orthorhombic intermetallic Ti2TaCo8Al (#25), substitutional Zr impurity at the Ti site (Zr_Ti) (next to 2 Al, 12 Co and 2 Ti), 1 out of 4 by r²SCAN (remark: doubtful) → substitution energy -0.06 eV
trigonal C1 Hf2 N2 Ti1 (#164), neutral Hf-site vacancy (V_Hf), calculated in a cell of 24 atoms by LAK → density of states within about 0.4 eV of the Fermi level 0.257 states/eV per atom
rhombohedral rubidium beryllium phosphide Rb4BeP2 (#166), (11-20) surface, t_film = 8.6 Å by GGA-PBEsol → surface energy 0.32 J/m²
rhombohedral calcium iridium oxide Ca4IrO6 (#167), substitutional Sb impurity at the Ir site (Sb_Ir), 1 out of 4 by r2SCANh → calculated widest gap near the Fermi level 2.952 eV, calculated gap between filled and empty levels 0.501 eV, net spin moment of the cell 2 μB, largest spin moment on one atom 0.925 μB
monoclinic As4 Nb3 Se4 Ta1 (#5) by AM05 → density of states within about 0.4 eV of the Fermi level 0.630 states/eV per atom
Bi2Ge3O9 (#176), Bi-site Ir, on 1 of 4 sublattice sites by DFT-LDA (remark: doubtful: it includes the strain energy of another functional's geometry) → substitution energy 4.84 eV
monoclinic intermetallic AgCu2 (#12) by r²SCAN → lattice constant a 4.012 Å, lattice constant b 4.012 Å, lattice constant c 15.14 Å
tetragonal intermetallic BaCaLa (#129), (100) surface, t_film = 3.9 Å by r²SCAN (remark: doubtful: a label or description may not fit the structure that was computed) → work function 2.45 eV
intermetallic Pd7In, (100)-oriented slab, thickness ≈ 8 Å by GGA-PBEsol → calculated band gap 0.00 eV
orthorhombic yttrium carbide Y3C (#71), (010) surface, t_film = 5.0 Å by r2SCAN+SOC (remark: doubtful) → density of states within about 0.2 eV of the Fermi level 0.746 states/eV per atom
hexagonal intermetallic Zr6CoSn2 (#189), neutral Zr on the Sn site (Zr_Sn), calculated in a cell of 27 atoms by TM → density of states within about 0.4 eV of the Fermi level 1.023 states/eV per atom
Fe2Si8As3P5 (P1) by GGA-PBEsol → volume 16.3 Å³ per atom